Relaxed structures from a DFT study of the step O-SiMe3* + Al2Me6 → O-Al2Me5* + SiMe4 (earlier: SiMe3(NMe2) binds at O-H and loses NMe2 as HNMe2) on hydroxylated α-Al2O3(0001), with 15.3 bridging OH per nm²

They can include metastable forms, forms that only their symmetry keeps from distorting, and reference structures, such as a clean host or a free molecule. Many lattices were held, and may come from another functional. Learned potentials proposed many of the starting structures, and made any amorphous part.

A slab (49 Al, 3 C, 29 H, 84 O and 1 Si atoms), relaxed in r2SCAN+rVV10 with the first 35 atoms held:
166
Lattice="12.5758 0 0 -6.2879 10.891 0 0 0 20" pbc="T T F"
Al 0.001 0 4.75
Al 8.085 1.556 4.75
Al 3.594 3.112 4.75
Al -0.897 4.668 4.75
Al 7.187 6.224 4.75
Al 2.696 7.78 4.75
Al -1.796 9.335 4.75
O 11.002 0.59 4.887
O 1.299 1.069 4.887
O 3.871 1.453 4.887
O 6.511 2.146 4.887
O 9.383 2.625 4.887
O -0.621 3.009 4.887
O 2.019 3.702 4.887
O 4.892 4.181 4.887
O 7.464 4.565 4.887
O -2.472 5.258 4.887
O 0.401 5.737 4.887
O 2.972 6.121 4.887
O 5.612 6.814 4.887
O -4.091 7.293 4.887
O -1.519 7.677 4.887
O 1.121 8.369 4.887
O 3.994 8.848 4.887
O 6.565 9.233 4.887
O -3.37 9.925 4.887
O -0.498 10.404 4.887
O 2.074 10.788 4.887
Al 5.39 1.038 5.752
Al 0.899 2.594 5.752
Al 8.984 4.149 5.752
Al 4.492 5.705 5.752
Al 0.001 7.261 5.752
Al -4.49 8.817 5.752
Al 3.594 10.373 5.752
Al 2.695 0.519 6.028
Al 10.78 2.075 6.029
Al 6.289 3.631 6.029
Al 1.798 5.189 6.032
Al -2.694 6.742 6.029
Al 5.39 8.298 6.031
Al 0.899 9.854 6.029
O 4.276 0.066 7.026
O 6.789 0.56 7.025
O 9.599 0.932 7.027
O -0.215 1.623 7.027
O 2.297 2.115 7.024
O 5.107 2.488 7.027
O 7.869 3.178 7.029
O 10.38 3.672 7.025
O 0.617 4.047 7.029
O 3.376 4.737 7.034
O 5.889 5.225 7.023
O 8.7 5.6 7.027
O -1.111 6.288 7.032
O 1.4 6.783 7.034
O 4.203 7.152 7.038
O 6.971 7.846 7.027
O -3.092 8.338 7.024
O -0.279 8.71 7.029
O 2.475 9.402 7.032
O 4.991 9.894 7.026
O -4.773 10.268 7.026
Al 0.002 0.001 7.897
Al 8.087 1.555 7.899
Al 3.594 3.11 7.897
Al -0.896 4.664 7.898
Al 7.184 6.221 7.896
Al 2.692 7.784 7.915
Al -1.793 9.334 7.893
Al 5.391 1.038 8.355
Al 0.899 2.596 8.358
Al 8.981 4.151 8.357
Al 4.482 5.706 8.365
Al 0.001 7.26 8.362
Al -4.493 8.817 8.354
Al 3.591 10.372 8.358
O 8.362 0.121 9.211
O 11.187 0.479 9.211
O 1.113 0.966 9.212
O 3.872 1.673 9.208
O 6.698 2.033 9.214
O 9.198 2.521 9.212
O -0.628 3.235 9.197
O 2.213 3.584 9.209
O 4.711 4.075 9.211
O 7.465 4.788 9.21
O -2.285 5.148 9.213
O 0.225 5.643 9.235
O 2.949 6.338 9.246
O 5.805 6.699 9.199
O 8.299 7.188 9.208
O -1.524 7.899 9.204
O 1.305 8.246 9.237
O 3.8 8.741 9.207
O 6.565 9.459 9.203
O -3.186 9.814 9.208
O -0.682 10.3 9.204
Al 2.696 0.516 10.13
Al 10.783 2.077 10.128
Al 6.294 3.629 10.131
Al -2.699 6.742 10.128
Al 5.394 8.302 10.114
Al 0.905 9.852 10.131
Al 1.808 5.168 10.165
Al 12.553 0.021 10.467
Al 8.065 1.576 10.468
Al 3.583 3.119 10.46
Al -0.918 4.694 10.463
Al 7.163 6.246 10.464
Al 2.674 7.781 10.504
Al -1.819 9.357 10.452
O 4.258 7.318 11.249
O 9.609 1.106 11.31
O 5.123 2.648 11.309
O 0.631 4.202 11.261
O 8.706 5.769 11.31
O -2.944 8.226 11.345
O -0.278 8.88 11.29
O 5.139 9.781 11.345
O -4.767 10.436 11.308
O 6.943 0.439 11.355
H 4.826 0.598 11.39
O -0.42 1.547 11.367
O 2.453 1.996 11.358
H 0.34 2.155 11.373
O 7.666 3.098 11.373
O -2.035 3.561 11.356
H 8.422 3.711 11.392
O 3.181 4.63 11.371
O 6.046 5.11 11.361
H 3.924 5.258 11.389
O -1.32 6.217 11.373
H -0.596 6.867 11.359
O 6.769 7.77 11.364
H 7.525 8.382 11.387
O 2.282 9.322 11.38
H 3.046 9.927 11.393
O -2.216 10.873 11.369
O 1.627 6.682 11.563
H 7.341 0.154 12.182
H 9.777 1.361 12.217
H 2.861 1.698 12.176
H 5.285 2.914 12.214
H -1.634 3.264 12.178
H 0.83 4.323 12.188
H 6.466 4.813 12.173
H 8.871 6.032 12.215
H 4.485 7.429 12.17
H -2.561 7.951 12.182
H -0.157 9.165 12.196
H 5.517 9.475 12.173
H -4.602 10.688 12.216
Si 1.654 6.672 13.213
H 4.087 6.22 13.701
H -0.49 7.879 13.747
H 1.646 4.199 13.803
H -0.018 4.871 13.827
H 3.712 7.966 13.842
H 0.912 8.996 13.773
C 1.039 5.084 14.024
C 3.334 6.951 14.01
C 0.567 7.983 14.008
H 1.122 5.251 15.104
H 3.206 6.845 15.093
H 0.642 7.868 15.095

A slab (49 Al, 3 C, 29 H, 84 O and 1 Si atoms), relaxed in rev-vdW-DF2 with the first 35 atoms held:
166
Lattice="12.5758 0 0 -6.2879 10.891 0 0 0 20" pbc="T T F"
Al 0.001 0 4.75
Al 8.085 1.556 4.75
Al 3.594 3.112 4.75
Al -0.897 4.668 4.75
Al 7.187 6.224 4.75
Al 2.696 7.78 4.75
Al -1.796 9.335 4.75
O 11.002 0.59 4.887
O 1.299 1.069 4.887
O 3.871 1.453 4.887
O 6.511 2.146 4.887
O 9.383 2.625 4.887
O -0.621 3.009 4.887
O 2.019 3.702 4.887
O 4.892 4.181 4.887
O 7.464 4.565 4.887
O -2.472 5.258 4.887
O 0.401 5.737 4.887
O 2.972 6.121 4.887
O 5.612 6.814 4.887
O -4.091 7.293 4.887
O -1.519 7.677 4.887
O 1.121 8.369 4.887
O 3.994 8.848 4.887
O 6.565 9.233 4.887
O -3.37 9.925 4.887
O -0.498 10.404 4.887
O 2.074 10.788 4.887
Al 5.39 1.038 5.752
Al 0.899 2.594 5.752
Al 8.984 4.149 5.752
Al 4.492 5.705 5.752
Al 0.001 7.261 5.752
Al -4.49 8.817 5.752
Al 3.594 10.373 5.752
Al 2.695 0.52 6.05
Al 10.78 2.075 6.051
Al 6.289 3.631 6.051
Al 1.798 5.189 6.054
Al -2.694 6.742 6.051
Al 5.39 8.298 6.053
Al 0.899 9.854 6.051
O 4.274 0.067 7.048
O 6.789 0.558 7.047
O 9.601 0.933 7.049
O -0.217 1.624 7.049
O 2.297 2.113 7.047
O 5.109 2.489 7.049
O 10.381 3.669 7.046
O 5.889 5.223 7.045
O 8.702 5.601 7.049
O 6.969 7.847 7.048
O -3.092 8.336 7.046
O 4.991 9.892 7.048
O -4.772 10.269 7.048
O 7.867 3.179 7.051
O 0.619 4.048 7.051
O 3.374 4.738 7.056
O -1.113 6.289 7.054
O 1.4 6.781 7.056
O 4.204 7.154 7.06
O -0.277 8.711 7.05
O 2.474 9.402 7.054
Al 0.002 0.001 7.93
Al 8.088 1.555 7.93
Al 3.594 3.111 7.929
Al -0.896 4.664 7.93
Al 7.184 6.22 7.927
Al 2.692 7.783 7.947
Al -1.793 9.334 7.924
Al 5.391 1.038 8.386
Al 0.899 2.596 8.39
Al 8.981 4.15 8.388
Al 4.482 5.706 8.397
Al 0.001 7.259 8.394
Al -4.493 8.817 8.385
Al 3.592 10.371 8.39
O -0.629 3.234 9.241
O 5.804 6.7 9.243
O -1.526 7.898 9.246
O 6.564 9.458 9.247
O -0.679 10.299 9.247
O 8.36 0.12 9.254
O 11.187 0.481 9.256
O 1.114 0.965 9.256
O 3.871 1.672 9.252
O 6.698 2.034 9.257
O 9.2 2.52 9.256
O 2.212 3.586 9.254
O 4.713 4.074 9.255
O 7.464 4.787 9.254
O -2.285 5.149 9.256
O 0.228 5.642 9.28
O 2.948 6.337 9.291
O 8.3 7.187 9.252
O 1.305 8.247 9.281
O 3.802 8.74 9.252
O -3.186 9.816 9.251
Al 2.696 0.515 10.185
Al 10.784 2.077 10.182
Al 6.296 3.629 10.184
Al 1.809 5.169 10.224
Al -2.698 6.741 10.181
Al 5.394 8.301 10.168
Al 0.906 9.851 10.184
Al 12.552 0.021 10.528
Al 8.065 1.576 10.528
Al 3.582 3.12 10.52
Al -0.918 4.695 10.522
Al 7.162 6.246 10.523
Al -1.82 9.357 10.511
Al 2.672 7.781 10.565
O 0.634 4.187 11.33
O 4.261 7.299 11.314
O 6.93 0.439 11.424
O 9.613 1.089 11.377
O -0.413 1.554 11.439
O 2.441 1.997 11.428
H 0.357 2.169 11.444
O 5.127 2.631 11.375
O 7.673 3.105 11.444
O -2.048 3.563 11.426
O 3.19 4.637 11.441
O 6.034 5.11 11.431
O 8.71 5.752 11.376
O -1.313 6.226 11.442
H -0.58 6.885 11.422
O 6.774 7.777 11.435
O -2.958 8.227 11.414
O -0.274 8.862 11.353
O 5.125 9.781 11.416
O -4.764 10.419 11.375
O -2.209 10.88 11.439
H 4.843 0.611 11.46
H 8.44 3.725 11.463
H 3.943 5.272 11.453
H 7.541 8.396 11.457
O 2.289 9.329 11.45
H 3.064 9.939 11.461
O 1.614 6.683 11.638
H 2.862 1.691 12.25
H 6.467 4.805 12.246
H 4.486 7.433 12.243
H 5.519 9.468 12.246
H 7.343 0.146 12.254
H 9.781 1.356 12.292
H 5.289 2.908 12.288
H -1.634 3.258 12.251
H 0.826 4.337 12.266
H 8.875 6.028 12.289
H -2.562 7.944 12.255
H -0.154 9.154 12.268
H -4.598 10.683 12.291
Si 1.656 6.67 13.303
H 4.105 6.208 13.789
H 1.644 4.179 13.891
H -0.031 4.863 13.927
H -0.5 7.881 13.851
H 3.731 7.97 13.932
H 0.912 9.01 13.861
C 1.036 5.072 14.119
C 3.349 6.948 14.101
C 0.567 7.991 14.106
H 1.127 5.237 15.207
H 3.221 6.841 15.193
H 0.649 7.882 15.202

A slab (49 Al, 3 C, 29 H, 84 O and 1 Si atoms), relaxed in PBEsol with the first 35 atoms held:
166
Lattice="12.5758 0 0 -6.2879 10.891 0 0 0 20" pbc="T T F"
Al 0.001 0 4.75
Al 8.085 1.556 4.75
Al 3.594 3.112 4.75
Al -0.897 4.668 4.75
Al 7.187 6.224 4.75
Al 2.696 7.78 4.75
Al -1.796 9.335 4.75
O 11.002 0.59 4.887
O 1.299 1.069 4.887
O 3.871 1.453 4.887
O 6.511 2.146 4.887
O 9.383 2.625 4.887
O -0.621 3.009 4.887
O 2.019 3.702 4.887
O 4.892 4.181 4.887
O 7.464 4.565 4.887
O -2.472 5.258 4.887
O 0.401 5.737 4.887
O 2.972 6.121 4.887
O 5.612 6.814 4.887
O -4.091 7.293 4.887
O -1.519 7.677 4.887
O 1.121 8.369 4.887
O 3.994 8.848 4.887
O 6.565 9.233 4.887
O -3.37 9.925 4.887
O -0.498 10.404 4.887
O 2.074 10.788 4.887
Al 5.39 1.038 5.752
Al 0.899 2.594 5.752
Al 8.984 4.149 5.752
Al 4.492 5.705 5.752
Al 0.001 7.261 5.752
Al -4.49 8.817 5.752
Al 3.594 10.373 5.752
Al 2.695 0.519 6.042
Al 10.78 2.075 6.043
Al 6.289 3.632 6.043
Al 1.798 5.188 6.046
Al -2.694 6.742 6.043
Al 5.39 8.298 6.046
Al 0.899 9.854 6.043
O 4.274 0.068 7.038
O 6.788 0.557 7.038
O 9.602 0.933 7.039
O -0.217 1.625 7.04
O 2.296 2.113 7.037
O 5.11 2.488 7.039
O 7.868 3.18 7.041
O 10.38 3.669 7.037
O 0.62 4.047 7.042
O 3.374 4.739 7.047
O 5.887 5.223 7.035
O 8.703 5.6 7.039
O -1.112 6.29 7.044
O 1.398 6.781 7.046
O 6.969 7.848 7.039
O -3.094 8.336 7.036
O -0.277 8.71 7.041
O 2.474 9.403 7.044
O 4.99 9.892 7.039
O -4.771 10.269 7.038
O 4.205 7.153 7.05
Al 0.002 0.001 7.915
Al 8.088 1.554 7.915
Al 3.594 3.11 7.915
Al -0.896 4.664 7.916
Al 7.184 6.22 7.913
Al 2.692 7.783 7.931
Al -1.793 9.333 7.91
Al 5.39 1.037 8.371
Al 0.899 2.597 8.375
Al 8.981 4.15 8.372
Al 4.48 5.706 8.382
Al 0.001 7.259 8.379
Al -4.494 8.818 8.37
Al 3.591 10.371 8.375
O 8.362 0.121 9.233
O 11.187 0.479 9.236
O 1.112 0.965 9.235
O 3.872 1.673 9.23
O 6.699 2.032 9.237
O 9.198 2.521 9.235
O -0.626 3.237 9.223
O 2.211 3.584 9.237
O 4.711 4.073 9.233
O 7.464 4.789 9.232
O -2.285 5.147 9.236
O 5.803 6.699 9.225
O 8.297 7.187 9.231
O -1.526 7.899 9.225
O 3.801 8.74 9.233
O 6.564 9.461 9.227
O -3.186 9.814 9.232
O -0.682 10.297 9.229
O 0.226 5.643 9.261
O 2.947 6.339 9.27
O 1.307 8.247 9.259
Al 5.395 8.302 10.144
Al 2.695 0.515 10.156
Al 10.783 2.078 10.154
Al 6.295 3.629 10.154
Al 1.808 5.167 10.201
Al -2.701 6.742 10.151
Al 0.904 9.852 10.157
Al 12.551 0.022 10.503
Al 8.064 1.576 10.502
Al 3.582 3.118 10.495
Al -0.919 4.696 10.498
Al 7.16 6.246 10.498
Al 2.675 7.783 10.536
Al -1.822 9.357 10.488
O 9.613 1.088 11.347
O 5.129 2.628 11.343
O 0.63 4.191 11.314
O 8.709 5.751 11.345
O 4.261 7.298 11.286
O -0.274 8.857 11.322
O -4.764 10.418 11.344
O 6.936 0.433 11.396
H 4.845 0.614 11.418
O -0.415 1.558 11.408
O 2.449 1.988 11.402
H 0.356 2.177 11.406
O 7.672 3.108 11.412
O -2.042 3.557 11.401
H 8.442 3.728 11.419
O 3.189 4.637 11.409
O 6.043 5.102 11.407
H 3.94 5.279 11.413
O -1.318 6.231 11.411
H -0.588 6.896 11.377
O 6.775 7.781 11.404
O -2.954 8.222 11.388
H 7.545 8.4 11.414
O 2.287 9.331 11.42
O 5.132 9.777 11.39
H 3.065 9.943 11.423
O -2.211 10.883 11.408
O 1.618 6.682 11.601
H 7.384 0.108 12.196
H 2.914 1.652 12.189
H 5.293 2.935 12.246
H -1.581 3.219 12.189
H 0.816 4.401 12.244
H 6.525 4.763 12.182
H 8.877 6.054 12.248
H 4.464 7.437 12.221
H -2.518 7.908 12.198
H -0.133 9.126 12.242
H 5.566 9.431 12.189
H 9.782 1.386 12.252
H -4.596 10.713 12.251
Si 1.668 6.673 13.262
H 4.114 6.214 13.731
H 1.65 4.184 13.835
H -0.482 7.887 13.8
H 0.939 9.012 13.794
H -0.023 4.879 13.893
H 3.732 7.978 13.882
C 3.357 6.952 14.049
C 1.049 5.081 14.071
C 0.586 7.998 14.052
H 3.233 6.842 15.142
H 0.671 7.901 15.15
H 1.154 5.247 15.159

A slab (51 Al, 5 C, 35 H and 84 O atoms), relaxed in r2SCAN+rVV10 with the first 35 atoms held:
175
Lattice="12.5758 0 0 -6.2879 10.891 0 0 0 23" pbc="T T F"
Al 0.001 0 4.75
Al 8.085 1.556 4.75
Al 3.594 3.112 4.75
Al -0.897 4.668 4.75
Al 7.187 6.224 4.75
Al 2.696 7.78 4.75
Al -1.796 9.335 4.75
O 11.002 0.59 4.887
O 1.299 1.069 4.887
O 3.871 1.453 4.887
O 6.511 2.146 4.887
O 9.383 2.625 4.887
O -0.621 3.009 4.887
O 2.019 3.702 4.887
O 4.892 4.181 4.887
O 7.464 4.565 4.887
O -2.472 5.258 4.887
O 0.401 5.737 4.887
O 2.972 6.121 4.887
O 5.612 6.814 4.887
O -4.091 7.293 4.887
O -1.519 7.677 4.887
O 1.121 8.369 4.887
O 3.994 8.848 4.887
O 6.565 9.233 4.887
O -3.37 9.925 4.887
O -0.498 10.404 4.887
O 2.074 10.788 4.887
Al 5.39 1.038 5.752
Al 0.899 2.594 5.752
Al 8.984 4.149 5.752
Al 4.492 5.705 5.752
Al 0.001 7.261 5.752
Al -4.49 8.817 5.752
Al 3.594 10.373 5.752
Al 2.695 0.519 6.031
Al 10.78 2.073 6.029
Al 6.29 3.63 6.029
Al 1.798 5.189 6.03
Al -2.695 6.743 6.027
Al 5.39 8.299 6.029
Al 0.9 9.854 6.029
O 4.276 0.068 7.032
O 6.787 0.557 7.025
O 9.599 0.931 7.026
O -0.212 1.623 7.027
O 2.297 2.122 7.037
O 5.109 2.49 7.033
O 7.868 3.176 7.028
O 10.378 3.669 7.021
O 0.621 4.046 7.033
O 3.379 4.73 7.034
O 5.888 5.221 7.029
O 8.698 5.598 7.025
O -1.118 6.291 7.022
O 1.4 6.784 7.028
O 4.208 7.152 7.028
O 6.971 7.845 7.027
O -3.093 8.339 7.025
O -0.284 8.712 7.03
O 2.476 9.401 7.027
O 4.992 9.894 7.023
O -4.772 10.27 7.026
Al 0.003 0 7.898
Al 8.087 1.551 7.9
Al 3.601 3.11 7.904
Al -0.907 4.666 7.887
Al 7.189 6.222 7.898
Al 2.699 7.783 7.907
Al -1.8 9.334 7.904
Al -0.011 7.275 8.35
Al 5.391 1.03 8.361
Al 0.9 2.598 8.364
Al 8.975 4.145 8.359
Al 4.495 5.703 8.355
Al -4.49 8.814 8.358
Al 3.592 10.371 8.359
O 8.361 0.115 9.21
O 11.191 0.478 9.209
O 1.119 0.97 9.216
O 3.863 1.675 9.209
O 6.7 2.027 9.207
O 9.197 2.514 9.209
O -0.63 3.232 9.192
O 4.697 4.079 9.243
O 7.455 4.783 9.21
O -2.294 5.141 9.209
O 0.194 5.642 9.189
O 2.977 6.325 9.212
O 5.801 6.698 9.205
O 8.3 7.181 9.207
O -1.527 7.897 9.209
O 1.307 8.238 9.223
O 3.802 8.74 9.2
O 6.568 9.463 9.2
O -3.184 9.81 9.213
O -0.68 10.291 9.216
O 2.219 3.612 9.252
Al 2.699 0.505 10.139
Al 10.781 2.069 10.132
Al 6.301 3.614 10.133
Al 1.744 5.23 10.074
Al -2.695 6.733 10.146
Al 5.394 8.308 10.111
Al 0.91 9.84 10.141
Al 12.559 0.026 10.468
Al 8.068 1.566 10.47
Al 3.582 3.096 10.48
Al -0.927 4.676 10.451
Al 7.163 6.243 10.464
Al 2.665 7.762 10.499
Al -1.809 9.342 10.474
O 0.644 4.196 11.25
O 9.61 1.095 11.307
O 5.136 2.63 11.292
O -2.042 3.552 11.346
O 8.697 5.765 11.313
O 4.258 7.352 11.278
O 6.77 7.775 11.347
O -2.946 8.217 11.348
O -0.264 8.853 11.308
O 5.147 9.788 11.349
O -4.765 10.436 11.309
O 6.941 0.433 11.352
H 4.833 0.585 11.392
O -0.42 1.547 11.366
O 2.458 1.994 11.376
H 0.329 2.167 11.39
O 7.667 3.096 11.363
H 8.422 3.711 11.393
H 4.222 5.073 11.438
O 6.025 5.109 11.36
O -1.312 6.192 11.363
O 1.703 6.559 11.438
H -0.567 6.817 11.407
H 7.535 8.378 11.375
O 2.275 9.303 11.377
H 3.036 9.909 11.398
O -2.214 10.866 11.37
O 3.345 4.618 11.558
H 7.31 0.161 12.196
H 9.788 1.323 12.22
H 2.845 1.698 12.204
H 5.329 2.78 12.221
H -1.678 3.281 12.194
H 0.673 4.414 12.192
H 6.401 4.809 12.195
H 8.825 6.002 12.234
H 4.407 7.656 12.173
H -2.624 7.951 12.214
H -0.085 9.068 12.224
H 5.547 9.497 12.173
H -4.595 10.66 12.224
Al 2.465 5.713 12.793
H 4.879 6.162 13.482
H 7.304 6.901 13.526
H 6.507 3.325 13.751
H 0.114 4.913 13.858
C 1.194 4.818 14.043
C 3.933 6.394 13.993
H 4.756 3.489 14.061
H 1.401 3.749 14.188
H 3.935 7.454 14.271
H 8.402 5.843 14.439
C 5.755 3.608 14.501
C 7.51 6.483 14.519
H 3.797 5.82 14.919
H 1.349 5.285 15.024
Al 6.01 5.429 15.245
H 7.782 7.322 15.17
H 5.824 2.858 15.299
C 5.423 5.768 17.083
H 5.225 6.829 17.268
H 4.52 5.214 17.361
H 6.204 5.471 17.795

A slab (51 Al, 5 C, 35 H and 84 O atoms), relaxed in rev-vdW-DF2 with the first 35 atoms held:
175
Lattice="12.5758 0 0 -6.2879 10.891 0 0 0 23" pbc="T T F"
Al 0.001 0 4.75
Al 8.085 1.556 4.75
Al 3.594 3.112 4.75
Al -0.897 4.668 4.75
Al 7.187 6.224 4.75
Al 2.696 7.78 4.75
Al -1.796 9.335 4.75
O 11.002 0.59 4.887
O 1.299 1.069 4.887
O 3.871 1.453 4.887
O 6.511 2.146 4.887
O 9.383 2.625 4.887
O -0.621 3.009 4.887
O 2.019 3.702 4.887
O 4.892 4.181 4.887
O 7.464 4.565 4.887
O -2.472 5.258 4.887
O 0.401 5.737 4.887
O 2.972 6.121 4.887
O 5.612 6.814 4.887
O -4.091 7.293 4.887
O -1.519 7.677 4.887
O 1.121 8.369 4.887
O 3.994 8.848 4.887
O 6.565 9.233 4.887
O -3.37 9.925 4.887
O -0.498 10.404 4.887
O 2.074 10.788 4.887
Al 5.39 1.038 5.752
Al 0.899 2.594 5.752
Al 8.984 4.149 5.752
Al 4.492 5.705 5.752
Al 0.001 7.261 5.752
Al -4.49 8.817 5.752
Al 3.594 10.373 5.752
Al -2.695 6.743 6.05
Al 2.695 0.519 6.054
Al 10.78 2.073 6.051
Al 6.29 3.63 6.051
Al 1.798 5.189 6.052
Al 5.39 8.299 6.052
Al 0.9 9.854 6.051
O 6.787 0.554 7.047
O 9.601 0.932 7.048
O -0.215 1.624 7.049
O 10.378 3.667 7.042
O 8.7 5.599 7.047
O -1.12 6.291 7.044
O 4.21 7.154 7.05
O 6.969 7.846 7.049
O -3.093 8.336 7.047
O 2.474 9.402 7.049
O 4.993 9.892 7.045
O -4.77 10.271 7.048
O 4.274 0.068 7.054
O 2.298 2.119 7.058
O 5.111 2.491 7.054
O 7.866 3.176 7.051
O 0.623 4.048 7.055
O 3.376 4.731 7.056
O 5.888 5.219 7.051
O 1.401 6.781 7.05
O -0.282 8.713 7.051
Al 0.003 0 7.929
Al 8.087 1.55 7.931
Al 3.601 3.11 7.934
Al -0.906 4.666 7.918
Al 7.189 6.222 7.928
Al 2.699 7.783 7.94
Al -1.799 9.333 7.935
Al 5.39 1.029 8.393
Al 0.899 2.598 8.396
Al 8.975 4.145 8.39
Al 4.495 5.703 8.388
Al -0.01 7.273 8.382
Al -4.491 8.814 8.389
Al 3.592 10.371 8.391
O -0.632 3.23 9.235
O 0.197 5.64 9.232
O 5.8 6.701 9.247
O 3.804 8.74 9.245
O 6.567 9.462 9.245
O 8.36 0.114 9.254
O 11.19 0.479 9.254
O 1.121 0.97 9.26
O 3.862 1.673 9.252
O 6.698 2.028 9.251
O 9.199 2.514 9.253
O 2.217 3.611 9.293
O 4.698 4.078 9.286
O 7.454 4.783 9.253
O -2.295 5.143 9.253
O 2.976 6.325 9.257
O 8.303 7.181 9.251
O -1.527 7.896 9.253
O 1.307 8.24 9.267
O -3.184 9.811 9.257
O -0.677 10.29 9.26
Al 1.749 5.228 10.133
Al 2.7 0.504 10.192
Al 10.781 2.07 10.185
Al 6.3 3.613 10.182
Al -2.694 6.732 10.198
Al 5.393 8.308 10.165
Al 0.911 9.839 10.193
Al 12.557 0.027 10.529
Al 8.066 1.567 10.53
Al 3.578 3.098 10.538
Al -0.926 4.677 10.51
Al 7.162 6.245 10.521
Al -1.809 9.341 10.534
Al 2.663 7.763 10.562
O 0.648 4.177 11.314
O 4.261 7.337 11.344
O 6.929 0.433 11.423
O 9.612 1.08 11.374
O -0.414 1.556 11.436
O 2.446 1.995 11.446
O 5.138 2.614 11.356
O 7.672 3.105 11.432
O 10.521 3.554 11.416
O 6.008 5.111 11.424
O 8.699 5.748 11.378
O -1.304 6.199 11.433
O 6.777 7.782 11.42
O -2.957 8.217 11.418
H 7.552 8.391 11.444
O -0.26 8.835 11.375
O 2.281 9.311 11.448
O 5.135 9.79 11.42
O -4.761 10.42 11.376
O -2.206 10.873 11.44
H 4.851 0.599 11.459
H 0.344 2.185 11.456
H 8.436 3.728 11.459
H 4.241 5.087 11.507
O 1.685 6.561 11.506
H -0.549 6.831 11.472
H 3.053 9.923 11.468
O 3.35 4.627 11.623
H 4.411 7.651 12.246
H 5.553 9.487 12.245
H 7.319 0.15 12.266
H 9.79 1.325 12.294
H 2.855 1.687 12.273
H 5.326 2.78 12.294
H -1.673 3.273 12.265
H 0.682 4.405 12.265
H 6.396 4.801 12.263
H 8.829 6.001 12.306
H -2.611 7.94 12.283
H -0.082 9.073 12.297
H -4.595 10.668 12.297
Al 2.454 5.718 12.881
H 4.876 6.199 13.616
H 7.313 6.919 13.656
H 6.523 3.321 13.838
H 0.089 4.867 13.936
C 1.178 4.791 14.124
C 3.904 6.43 14.095
H 4.762 3.487 14.179
H 1.41 3.719 14.274
H 3.888 7.506 14.345
H 8.448 5.85 14.537
C 5.777 3.593 14.609
C 7.547 6.487 14.645
H 3.771 5.882 15.046
H 1.326 5.271 15.109
H 7.824 7.325 15.308
H 5.855 2.824 15.399
Al 6.06 5.405 15.387
C 5.434 5.746 17.223
H 5.241 6.817 17.407
H 4.515 5.193 17.48
H 6.206 5.436 17.952
